Computed values

## CuLu2O14Po2S2 (space group P-1)
r²SCAN+U results
mean net atomic charge of Lu from Bader analysis: 2.31 e
mean net atomic charge of Cu from Bader analysis: 1.23 e
mean net atomic charge of Po from Bader analysis: 2.40 e
mean net atomic charge of S from Bader analysis: 4.10 e
mean net atomic charge of O from Bader analysis: -1.35 e